First-principles data

With HSE06 on r²SCAN geometries, we obtain for an O atom (bonded to 3 Ga; 2.85 Å from the defect) at an O vacancy holding one H (charge -1; as H on metal; the missing O was bonded to 2 Ga and 1 Zn; nearest metals Ga at 1.3 Å, Ga at 1.7 Å, Zn at 2.1 Å, Ga at 3.0 Å and Ga at 3.5 Å) in In-Ga-Zn oxide (amorphous, 1:4:1 metal atomic ratio) (remark: such values missed their lab check; a learned potential made the glass; metals trap two of the electrons, and in HSE06 such forms are almost never as stable as charge +1) an electric quadrupole coupling constant C_Q of the O-17 nucleus of 6.50 MHz. Calculations on Pb adatom on freestanding 1H-MoS2 (monolayer) with a triple S-column vacancy around one ring with HSE06+rVV10 on r²SCAN+rVV10 geometries (remark: not checked against measurements; leaving the opening costs more) yield a ΔE‡ for passage through the sheet, relative to the landing site of 1.87 eV. Calculations on the N_{O}-N_{O} associate in anatase TiO2 (charge +1, spin 1/2, about Cs symmetry, nucleus: Ti with 5 O at 1.93 to 2.01 Å and 1 N at 2.05 Å, 2.05 Å from the atom with the most spin) with hybrid DFT (HSE06) (remark: hardly checked against measurements for such a metal; this charge is never the stable one; the orbital term is left out, and may be large) yield a ⁴⁷Ti anisotropic hyperfine coupling b (A∥ = a + 2b) of 2.58 MHz. Calculations on an N atom (in C16H40N4Ta, which has no bond to the surface; bonded to H, 2 C and Ta) of reacted Ta(NtBu)(NEt2)3 (turned into C16H40N4Ta (with H from the slab, with no bond to the surface)) on Ru(0001)-(1×1)-H with H in all fcc hollows (surface concentration Γ = 0.63 nm⁻²) with RPBE ΔSCF on r²SCAN+rVV10 geometries (remark: its lab check passed, but had no case like this; other products may be lower; the hole is probably overscreened in this small cell) yield a binding energy of the N 1s photoemission line (zero at the Fermi level, calibrated using one measured line) of 400.83 eV. With r²SCAN+rVV10, we obtain for the etch step H(g) → H (on the site's neighbour Si), with the surface's Si-Si parted (the first reaction of H• near the Si-Si chain bond of (*Si)(*SiH)2SiH) on H/Si(110) at a coverage of one H on every top-layer Si atom (supercell cross-section 1.25 nm²) a newly formed Si–H bond distance in the product state of 1.49 Å. With r²SCAN+rVV10, we obtain for a loss peak (mostly the rock of CH3 bonded to N) in the infrared difference spectrum (after less before, reacting groups only, field normal to the surface, 20 cm-1 line width) of the step NMe2* + H* → HNMe2 (earlier: HNMe2 dissociates at a bond to H) on bare Mo(110) (1.1 nm² cell) (remark: not checked against measurements; the product may have lower forms) an integrated IR intensity of a single line as high as the loss peak, per cell of 6.2 km/mol. With PBE0-D3(BJ)/SMD//B3LYP-D4, we obtain for the aqueous Hf(OH)3-OHf(OH)3 + HF reaction (Hf–O cleavage, HfO2 cluster model) (plus 6 explicit H2O, etchant conc. 1 M, route beginning with attachment of the incoming group to the metal) (remark: this method missed its lab check; includes the metal's uptake of water; the metal may hold too few waters; forms with a further bridge, which can be much lower, were left out) a relative Gibbs energy of the pre-reactive complex (25 °C, separated reactants as zero) of -100.1 kJ/mol, a free energy of the Hf–F bond-forming transition state TS1 relative to the isolated reactants at 25 °C of -71.7 kJ/mol, an intermediate free energy referenced to the free reactants (bond not yet broken, entering group other than water bonded to the metal, 25 °C) of -135.3 kJ/mol, a Gibbs energy at 25 °C of the second transition state, where the hafnium–oxygen bond breaks, referenced to infinitely separated reactants of -79.8 kJ/mol and a relative Gibbs energy of the post-reaction complex (25 °C, separated reactants as zero) of -120.7 kJ/mol. Calculations on a surface O atom (bonded to O and 2 In; 1.2 Å below the adsorbate-free surface's top heavy atom) beside reacted F2 (split into 2 × F (on In)) on bixbyite In2O3 exposing an adsorbate-free (111) plane (surface concentration Γ = 0.56 nm⁻²) with r²SCAN ΔSCF on r²SCAN+rVV10 geometries (remark: its lab check passed, but had no case like this; other products may be lower) yield an initial-state term of ΔEB(O 1s) relative to the substrate line of 2.06 eV. With LAK on r²SCAN geometries, we obtain for an O atom (bonded to 2 In and 2 Ga; to 1 In and 2 Ga without the defect; 3.32 Å from the defect) at interstitial H (charge -1; as a hydroxyl; nearest metals Zn at 2.3 Å, Zn at 2.4 Å, In at 2.6 Å, Ga at 2.6 Å and Ga at 2.7 Å) in amorphous In-Ga-Zn oxide (In:Ga:Zn = 2:3:1) (remark: such values missed their lab check; a learned potential made the glass; metals trap two of the electrons, and in HSE06 such forms are almost never as stable as charge +1; includes a lasting rearrangement of the glass) an electric quadrupole coupling constant C_Q of the O-17 nucleus of -1.06 MHz. With hybrid DFT (HSE06), we obtain for Mn on Ga's site next to Sn on Ga's site in wurtzite GaN [P63mc] (charge +1, spin 2, about C1 symmetry, nucleus: Mn with 4 N at 1.94 to 2.06 Å, part of the defect and with the most spin) a Voronoi spin population of the atom of 3.819 electrons, a Ns↑ − Ns↓ in the atom's PAW sphere of 0.027 electrons, a p-orbital spin population in the atom's PAW sphere of 0.053 electrons and an atomic d spin population ρd (PAW sphere) of 3.648 electrons. Calculations on the La_{Hf}-Mg_{Hf} associate in polar orthorhombic HfO2 [Pca2_1] (ground-state structure at each charge state q) with hybrid DFT (HSE06) (remark: the supercell may bias an open shell's anisotropy; its two charges lie on unlike sites or axes; not checked against measurements) yield a (0/-1) charge transition level above the VBM at -1.5% hydrostatic volume change of 0.950 eV, a (0/-1) charge transition level above the VBM at +1.5% hydrostatic volume change of 0.991 eV, a defect level E(0/-1) − Ev, (001) biaxial strain of -2% of 0.979 eV, a defect level E(0/-1) − Ev, (001) biaxial strain of +2% of 0.942 eV, a Fermi level above EV at which the stable charge state changes between 0 and -1, at -1% strain under uniaxial stress along [100] of 1.077 eV and a Fermi level above EV at which the stable charge state changes between 0 and -1, at +1% strain under uniaxial stress along [100] of 0.864 eV. Calculations on the reaction O-SnMe(NMe2)2* + NH3 → O-SnMe(NH2)(NMe2)* + HNMe2 (co-reactant's ligand exchange; following O-H* + SnMe(NMe2)3 → O-SnMe(NMe2)2* + HNMe2; the grafted Sn is bonded to one O of the surface) on α-cristobalite SiO2(101) with 4.9 single silanols per nm² (1.63 nm² cell) with HSE06-D3(BJ)//r²SCAN+rVV10 yield a calculated thin-slab band gap including surface states before the reaction of 5.14 eV, a vacuum-aligned highest occupied eigenvalue of the initial slab of -6.19 eV, a slab LUMO energy relative to vacuum before the reaction step of -1.06 eV, a calculated E_LUMO − E_HOMO of the thin slab in the TS configuration (surface states counted) of 4.71 eV, a calculated post-reaction bandgap of the thin slab with surface states included and any volatile product desorbed of 5.53 eV and a position of the slab's highest filled level on the vacuum scale following the reaction and release of any volatile product of -6.75 eV. With optB88-vdW//rev-vdW-DF2, we obtain for SiH3CH3(ads) → SiH2CH3(ads) + H(ads) on acac-precovered (2.6 nm⁻²) Co/Si-terminated CoSi(100) (1.56 nm² cell, acac: acetylacetonate) (remark: the same calculation in rev-vdW-DF2 missed its lab check on clean surfaces' barriers; the top lies below the separated reactants or products) an activation energy from the adsorbed reactant of 0.14 eV and a reverse Ea relative to isolated adsorbed products of -0.18 eV. Calculations on the band of the Ge-N stretch of N bonded to two C and Ge (mixed with the motion of the slab's own bonds; the lower in wavenumber of 2 such; one mode per cell) at the reacting site after the step Ge-H* + Hf(NEtMe)4 → Ge-NEtMe* + HfH(NEtMe)3 on Ge(100)-(2×1), with one H on each dimer atom (1.3 nm² cell) with DFT (PBEsol) (remark: not checked against measurements; the product may have lower forms; rough, from few k-points) yield an infrared band strength per cell, summed over the two in-plane axes of 5.1 km/mol. With PBEsol on HSE06 geometries, we obtain for Na on Al's site in wurtzite AlN [P63mc] (charge +1, spin 3/2, about C3v symmetry, nucleus: Al with 4 N at 1.86 to 1.90 Å, 3.22 Å from the atom with the most spin, mean of 3 alike) (remark: the isotropic part lacks core polarization) a ²⁷Al Fermi contact coupling A_iso of -4.23 MHz and a ²⁷Al anisotropic hyperfine constant b (A∥ = a + 2b) of 0.27 MHz. Calculations on the product adduct in the gas-phase ligand-exchange reaction of RuHCl(CO)3 with SiH4 to give RuH2(CO)3 and SiH3Cl (S = 0) with ωB97X-D3(BJ) yield a length of the Ru–Cl bond that is cleaved in the reaction of 4.11 Å, a Ru-Cl MBO (bond broken on reaction) of 0.03, a length of the Si–H bond that is cleaved in the reaction of 2.20 Å, a Si-H MBO (bond broken on reaction) of 0.14, a separation of the ruthenium and hydrogen atoms between which the reaction forms a bond of 1.63 Å and a Mayer bond order of the new Ru–H bond made by the reaction of 0.71. Calculations on an In atom (neighbours O at 2.07, 2.14, 2.19 and 2.24 Å; H at 1.89 Å; nearest metal Zn at 2.99 Å; 1.89 Å from the defect) at an O vacancy holding two H (charge +2; as one H on metal and a hydroxyl; the missing O was bonded to 4 In; nearest metals In at 2.2 Å, In at 2.2 Å, In at 2.5 Å, Zn at 3.0 Å and In at 3.1 Å) in In-Ga-Zn oxide (amorphous, 2:1:3 metal atomic ratio) with DFT (r2SCAN) (remark: such values missed their lab check, which had only other elements; a learned potential made the glass; includes a lasting rearrangement of the glass) yield a ¹¹⁵In nuclear quadrupole coupling constant (C_Q) of 271 MHz and a η (EFG) of 0.57. Calculations on the gas-phase insertion reaction of SiF2 with SiH(CH3)3 giving CH3Si(CH3)2SiHF2 with ωB97X-D3(BJ) yield a S(TS) − S(separated reactants) at 298 K and 1 bar on the singlet spin surface of -155.7 J/(mol K) and a vibrational zero-point component of Δ‡H on the singlet PES referenced to the separated reactants of 2.2 kJ/mol. With HSE06 ΔSCF on r²SCAN geometries, we obtain for an In atom (with a share of the trapped electrons; neighbours O at 2.15, 2.17, 2.18 and 2.23 Å; nearest metal In at 2.96 Å; 3.28 Å from the defect) at interstitial H (charge -1; as a hydroxyl; nearest metals Ga at 2.4 Å, In at 2.5 Å, In at 2.6 Å, Ga at 3.1 Å and In at 3.2 Å) in amorphous In-Ga-O with In:Ga = 1:1 (remark: not checked against measurements; a learned potential made the glass; metals trap two of the electrons, and in HSE06 such forms are almost never as stable as charge +1; includes a lasting rearrangement of the glass; without the cell's charged background, about 0.2 eV higher per unit of positive charge) a core-electron binding energy shift ΔCEBE of In 3d from the In mean in the defect-free film of 0.09 eV. Calculations on a Ga atom (bonded to 5 O; 3.82 Å from the defect) at an O vacancy (charge 0; the missing O was bonded to 3 Ga; nearest metals Ga at 1.5 Å, Ga at 1.7 Å, Ga at 1.9 Å, Ga at 3.6 Å and Ga at 3.6 Å) in amorphous In-Ga-O with In:Ga = 1:5 with HSE06 on r²SCAN geometries (remark: such values missed their lab check; a learned potential made the glass) yield a ⁷¹Ga quadrupolar coupling constant C_Q of -19.7 MHz. With rev-vdW-DF2, we obtain for the band of the O-H stretch of OH bonded to two Al (the higher in wavenumber of 2 such; 2 modes per cell) at the reacting site before the step O-H* + RuCp2 → O-Ru(C5H5)* + CpH on hydroxylated α-Al2O3(0001) surface with 15.3 bridging OH groups per nm² (supercell cross-section 1.4 nm²) a bond length averaged over the stretching bonds of 0.968 Å. Calculations on inward diffusion of Si at the Al-terminated γ-TiAl(110) surface (indices of the four-atom cell, 1.5 Si atoms/nm², from its most stable site up to 2.15 Å deep to that 2.15 to 5 Å deep) with r²SCAN+rVV10 on rescaled rev-vdW-DF2 geometries (remark: not checked against measurements; the slab may have a lower magnetic state; a whole plane shifted sideways, so it may depend on the slab's size; metastable, as a structure with a displaced host atom lies over 1 eV lower; the saddle leads to a state with a displaced host atom; not the effective barrier, as the route passes a lower minimum that would trap the atom) yield an energy of the saddle point relative to the starting site, without zero-point energy of 0.98 eV. Calculations on an O atom (bonded to 2 Si at 1.61 to 1.65 Å with an angle of 148°; 2.2 Å from the defect's centre; 1.1 Å into the amorphous SiO2 from the Si0.5Ge0.5/SiO2 interface at the channel's upper face) at an O vacancy (charge 0; 0.1 Å into the amorphous SiO2 from the Si0.5Ge0.5/SiO2 interface at the channel's upper face) in a stack of HfO2/SiO2 gate stack on Si0.5Ge0.5(001) biaxially strained to Si with HSE06 ΔSCF (remark: atoms' shifts narrowly missed their lab check; one small model of the interface; the alloy is an ordered stand-in) yield an O 1s core-level shift (CLS) referenced to the same atom in the defect-free cell of -0.09 eV. With PBEsol on rescaled r²SCAN geometries, we obtain for the Si_Ir–O_Ir pair (with O off-center) in Ir [Fm-3m] (108-site supercell, pair separation 2.97 Å, lattice-site separation 2.72 Å, 1 common host neighbor, O coordinated by 3 Ir) (remark: the same calculation in r2SCAN missed its lab check on indium's pairs in Cu and Ag; may include binding to the vacancy beside O; the interaction reaches far, so further shells and periodic images may matter) a binding energy (positive for attraction) of 0.259 eV.